DFT results

1. the reaction RuCp2(g) + 15 H2(g) → Ru(s) + 10 CH4(g): ωB97M-V with measured sublimation enthalpies (remark: this method missed its lab check) enthalpy change of the reaction at 298 K -10.88 eV
2. amorphous oxide of Ga and Zn in the atomic ratio 1:5, O atom (bonded to 4 Zn; 3.17 Å from the defect) at interstitial H (charge -1; as H on metal; nearest metals Zn at 1.6 Å, Zn at 2.7 Å, Zn at 2.8 Å, Zn at 3.0 Å and Zn at 3.2 Å): LAK on r²SCAN geometries (remark: such values missed their lab check; a learned potential made the glass; usually not the lowest form at this charge; includes a lasting rearrangement of the glass) nuclear quadrupole coupling constant C_Q of ¹⁷O -1.29 MHz